Calculated properties

originally bare GaN(101̄0) in which 3.0 N per nm² were replaced by 3 Br apiece, cell area 0.99 nm² | HSE06//r2SCAN+rVV10 (remark: a rebuilt layer, which a real surface needn't reach) | highest occupied level of the slab's upper half (relative to vacuum) -6.85 eV | lowest unoccupied level of the slab's upper half (relative to vacuum) -3.58 eV
initially bare tetragonal SrTiO3(001), TiO2-ended, after replacing 5.0 O per nm² by 2 F each, 1.21 nm² cell | r2SCAN+rVV10 (remark: a rebuilt layer, which a real surface needn't reach; the slab may be too thin) | highest occupied level of the slab's upper half (relative to vacuum) -7.24 eV | lowest unoccupied level of the slab's upper half (relative to vacuum) -4.69 eV
initially clean α-MoO₃(010) surface after adsorption of 10.8 HCl molecules per nm², cell area 1.29 nm² | HSE06//r2SCAN+rVV10 (remark: a rebuilt layer, which a real surface needn't reach; the slab may be too thin) | highest occupied level of the slab's upper half (relative to vacuum) -8.45 eV | lowest unoccupied level of the slab's upper half (relative to vacuum) -6.29 eV
bare alpha-Al₂O₃(11̄02), cell area 1.22 nm² | HSE06//r2SCAN+rVV10 | highest occupied level of the slab's upper half (relative to vacuum) -7.35 eV | lowest unoccupied level of the slab's upper half (relative to vacuum) -1.57 eV
diamond(111), with one H on each top C atom, after replacing 4.6 H per nm² by F, 0.88 nm² cell | r2SCAN+rVV10 (remark: this method missed its lab check on level shifts) | highest occupied level of the slab's upper half (relative to vacuum) -5.11 eV | lowest unoccupied level of the slab's upper half (relative to vacuum) -0.55 eV
Si(111), with one H on each top Si atom, after adsorbing 6.9 H per nm², 1.15 nm² cell | HSE06//r2SCAN+rVV10 (remark: a rebuilt layer, which a real surface needn't reach; r2SCAN+rVV10 missed its lab check on level shifts) | highest occupied level of the slab's upper half (relative to vacuum) -5.30 eV | lowest unoccupied level of the slab's upper half (relative to vacuum) -3.48 eV
NH₂/NH-bearing a-Si₃N₄ + 3.4 HCl(ads)/nm² in a rearranged geometry, cell area 1.16 nm² | r2SCAN+rVV10 (remark: a rebuilt layer, which a real surface needn't reach; one patch of a glass that a learned potential made; the starting surface has a lower form) | highest occupied level of the slab's upper half (relative to vacuum) -6.42 eV | lowest unoccupied level of the slab's upper half (relative to vacuum) -2.00 eV
initially clean wurtzite ZnO(101̄0) surface after adsorption of 4.5 H atoms per nm², cell area 1.34 nm² | r2SCAN+rVV10 | highest occupied level of the slab's upper half (relative to vacuum) -6.54 eV | lowest unoccupied level of the slab's upper half (relative to vacuum) -4.89 eV
reorganized form of the bare monoclinic ZrO₂ (001) facet after HF adsorption to a coverage of 0.9 nm⁻², cell area 1.07 nm² | HSE06//r2SCAN+rVV10 | highest occupied level of the slab's upper half (relative to vacuum) -8.25 eV | lowest unoccupied level of the slab's upper half (relative to vacuum) -2.69 eV
surface obtained by adsorbing 0.8 HF per nm² on the bare (001) face of anatase TiO₂, cell area 1.28 nm² | r2SCAN+rVV10 (remark: a rebuilt layer, which a real surface needn't reach; the starting surface has a lower form) | highest occupied level of the slab's upper half (relative to vacuum) -7.47 eV | lowest unoccupied level of the slab's upper half (relative to vacuum) -4.92 eV
H-covered GaAs(110) at a coverage of 3.0 H atoms/nm², starting from the clean surface, cell area 1.35 nm² | HSE06//r2SCAN+rVV10 (remark: r2SCAN+rVV10 missed its lab check on level shifts) | highest occupied level of the slab's upper half (relative to vacuum) -5.27 eV | lowest unoccupied level of the slab's upper half (relative to vacuum) -3.74 eV